[PBE] ZrHf3Se8 (#25): computed E_g^dir = 0.252 eV
[HSE06@PBE] alpha-Ga2O3 (#167), ε_[11-20] = +1.2%, uniaxial: computed E_g^dir = 4.516 eV [experiment: unstrained Ga2O3 (α (corundum), R-3c): smallest direct gap 5.3 eV]
[PBE+D3] LiH (#225): computed E_g^dir = 2.927 eV
[r2SCAN] Ti2PbSrO6 (#123), +1.5% (001) biaxial strain: computed E_g^dir = 2.366 eV